Computed values

crystal & symmetry & system & method & remark & result \\
\hline
an As vacancy with added H near the interface of Al2O3 on cation-terminated In0.5Ga0.5As(001) & - & 4.9 Å into the In0.5Ga0.5As from interface 1, the upper cation-terminated (001) face of In0.5Ga0.5As against Al2O3 & r²SCAN & one site in one model; includes a wider rearrangement of the stack; not checked against measurements & passivation reaction energy (negative if exothermic) exchanging atoms with H2 molecules (Fermi level at mid-gap of In0.5Ga0.5As) -0.15 eV \\
pristine (010) facet of Pnma NiSi (smallest lattice constant b) & - & N atom (bonded to 2 C and Ta, and to Ni of the surface) of intact adsorbed Ta(NMe2)5, coverage 0.44 per nm² & RPBE ΔSCF on r²SCAN+rVV10 geometries & not checked against measurements; the thin slab distorts; the surface is metastable, as it has a lower form; at best metastable, as a reacted form is lower & core-level N 1s binding-energy shift (relative to N bonded to 2 C and Ta in gaseous Ta(NMe2)5, a mean over 5 such atoms, after adding the adsorbate-free surface's work function) 0.26 eV \\
4H-SiC & P63mc & S on C's site next to interstitial N, on the hexagonal site of C, net spin 1 μB at charge 0 and 0 μB at charge -1, in a metastable form at charge 0 & HSE06 & one charge is never the lowest (negative U); such values missed their lab check & emission width at 0 K (electron capture at charge 0) 0.51 eV; emission width at 0 K (hole capture at charge -1) 0.39 eV \\
gaseous AsH(NH2) & - & name: amidohydridoarsenic & binary-encounter-Bethe (BEB) theory on G0W0 levels//ωB97X-D3(BJ) & not checked against measurements & electron energy at the peak of the ionization cross section 63 eV \\
In-Ga-Zn oxide (amorphous, 3:2:1 metal atomic ratio) & - & O atom (bonded to 2 In, 1 Ga and 1 Zn; 3.15 Å from the defect) at an O vacancy holding one H (charge +1; as H on metal; the missing O was bonded to 2 In and 1 Ga; nearest metals Ga at 1.8 Å, In at 2.2 Å, In at 2.3 Å, In at 3.6 Å and Ga at 3.7 Å) & HSE06 on r²SCAN geometries & such values missed their lab check; a learned potential made the glass & quadrupole coupling C_Q of ¹⁷O 3.35 MHz \\
reaction [Ta(H$_2$PO$_4$)$_2$(OH)$_3$(H$_2$O)](aq) ⇌ [Ta(HPO$_4$)(H$_2$PO$_4$)(OH)$_3$]⁻(aq) + H$_2$O + H⁺(aq) & - & ligand, in any protonation state: phosphate & r²SCAN-D4/SMD//B3LYP-D4 with no outer waters and a literature proton hydration energy & the same calculation in ωB97M-V/SMD missed its lab check; the method's mean absolute error on like measurements is 4.0 log units & pKa at 25 °C 1.9 \\
polar dissociation of an isolated Ta(SiH$_3$)Cl$_4$ molecule to Ta(SiH$_3$)Cl$_3$⁺ and Cl⁻ by electron impact & - & - & CCSD(T)//ωB97X-D3(BJ) & not checked against measurements & thermochemical threshold energy at 0 K 7.44 eV \\
monoclinic ZrO$_2$ & P2$_1$/c, No. 14 & C–Al complex (C$_\text{O}$–Al$_\text{Zr}$), charge +1, on the O site with 3 Zr at 2.05 to 2.16 Å, atom: C with 2 O at 1.44 to 1.49 Å, 1 Al at 1.92 Å and 1 Zr at 2.39 Å, part of the defect & PBEsol ΔSCF on r²SCAN geometries & such values missed their lab check; less sure, as charge may have moved towards the hole & core-level C 1s binding-energy shift (relative to interstitial C at charge +4) -6.67 eV \\
wurtzite ZnO(10-10) hydroxylated to 3.0 terminal and 3.0 bridging OH plus 3.0 adsorbed H$_2$O per nm² & - & Mg atom (in C5H5Mg; bonded to 5 C, and to 3 O of the surface) of the adsorbed product of the step O-H* + MgCp2 → O-Mg(C5H5)* + CpH, coverage 0.75 per nm² & PBEsol ΔSCF on r²SCAN+rVV10 geometries & not checked against measurements; the product may have lower forms & core-level Mg 2p3/2 binding-energy shift (relative to Mg bonded to 10 C in gaseous MgCp2) -1.94 eV \\
α-quartz SiO$_2$ & - & Hf–Hf complex (Hf$_\text{Si}$–Hf$_\text{Si}$), charge -1, spin 1/2, about C1 symmetry, nucleus: O with 1 Si at 1.59 Å and 1 Hf at 1.95 Å, 1.95 Å from the atom with the most spin & DD-PBE0 on HSE06 geometries & - & isotropic ¹⁷O hyperfine coupling a -16.4 MHz; axial ¹⁷O hyperfine coupling b (A∥ = a + 2b) -1.76 MHz; quadrupole coupling eQVzz/h of ¹⁷O -2.81 MHz; net spin on the atom (in its Voronoi cell) 0.017 electrons \\
MgZnO$_2$ & Pmc2$_1$, No. 26 & B interstitial (B$_\text{i}$), an ordered alloy, with the pure elements as reservoirs & r²SCAN with HSE06 band edges & a lower state may be missing; an unsure finite-size correction; not checked against measurements & formation energy with Fermi level in mid gap -0.25 eV; most stable charge with Fermi level in mid gap 3 e \\
wurtzite CdSe & P63mc & Re on Cd's site & DD-RSH-CAM & - & zero phonon line (hole capture at charge 0) 1.25 eV; relaxation energy (hole capture at charge 0) 0.49 eV; mean phonon energy (hole capture at charge 0) 19 meV; lower bound on the Huang Rhys factor (hole capture at charge 0) 26.3; classical barrier to nonradiative capture (hole capture at charge 0) 0.29 eV; emission peak if radiative (hole capture at charge 0) 0.75 eV \\
In-Ga-Zn oxide (amorphous, 2:1:3 metal atomic ratio) & - & O atom (bonded to 2 In, 1 Ga and 1 Zn; 3.98 Å from the defect) at interstitial H (charge -1; as a hydroxyl; nearest metals Zn at 2.2 Å, In at 2.4 Å, In at 2.6 Å, Zn at 2.7 Å and Zn at 2.8 Å) & r²SCAN & such values missed their lab check; a learned potential made the glass; it may ionize in a larger cell; metals trap two of the electrons, and in HSE06 such forms are almost never as stable as charge +1 & quadrupole coupling C_Q of ¹⁷O 3.30 MHz; field-gradient asymmetry η 0.33 \\
nitrogen substituting for oxygen together with added fluorine near the amorphous SiO$_2$/amorphous InGaZnO$_4$ interface & - & 6.5 Å into the amorphous InGaZnO4 from interface 1 & HSE06 & one site in one model; shallow levels aren't counted; includes a wider rearrangement of the stack; its depth differs with its charge & stable charge with the Fermi level at the VBM of amorphous InGaZnO4 6 e; stable charge with the Fermi level at the CBM of amorphous InGaZnO4 -2 e \\
slab model of the monoclinic Hf$_{0.5}$Zr$_{0.5}$O$_2$ (001) surface (P21/c, free-standing, 6 cation layers) & - & Hf and Zr in alternate planes, 2×1 cell, bare, doped with 2 Gd for Hf and 1 O vacancy per 53 Å² cell, dopants in the second cation layer at the face with the lower vacuum level before doping & LDA on r²SCAN+rVV10 geometries & the same calculation in r2SCAN+rVV10 missed its lab check; includes a lasting rearrangement of the host & segregation energy from the film's middle (negative if favorable) -0.017 eV per Gd \\
Si–N bond cleavage by aqueous OH⁻ in the silicon nitride cluster model Si(NH$_2$)$_3$-NH$_2$ & - & 2 further explicit waters, etchant at 1 mol/L, associative path & r²SCAN-D4/SMD//B3LYP-D4 & this method missed its lab check; the change with temperature is unreliable; ωB97M-V's Si-N barriers are far below those from measured etch rates & log10 of the Eyring rate per bond in s⁻¹ (80 °C, 1 mol/L of etchant) 1.3 \\